Formula  Symmetry  Case  Functional  Mean outward shift of the defect site's first shell of neighbours [Å]  Largest shift of a host atom [Å]
K5AuBi2  R-3m  neutral K-on-Au antisite, 32-atom cell  r2SCAN  0.207  0.694
CSi4  C2/m  neutral point defect V_Si (site 3 of 4), 30-atom host supercell  r2SCAN  -0.403  0.492
Al3In4P7  R3m  neutral point defect V_In (site 4 of 4), 42-atom host supercell  r2SCAN  -0.203  0.306
Al3Ga2In2P7  R3m  neutral point defect V_P (site 5 of 7), 42-atom host supercell  r2SCAN  -0.293  0.509
Nb6MoSn  Pm-3  neutral Nb vacancy, 32-atom cell  r2SCAN  -0.013  0.158
Ag7Au2InSn2  Amm2  neutral point defect Ag_Au, 36-atom host supercell  r2SCAN  0.001  0.043
BaN4WZr  P21/m  neutral point defect W_Zr, 28-atom host supercell  HSE06  -0.112  0.246
BrCl3Fr  P1  neutral point defect Br_Cl (site 4 of 6), 30-atom host supercell  r2SCAN  0.003  0.159